ThGeO4 (I41/amd), (100) surface, against: GaAs; band alignment in G0W0 (on r²SCAN's bands); E_CBM − E_CBM(GaAs) at the G₀W₀ level: 2.03 eV; G0W0 valence band offset (hole barrier) from GaAs: 3.23 eV; G0W0 limiting barrier height from GaAs: 2.03 eV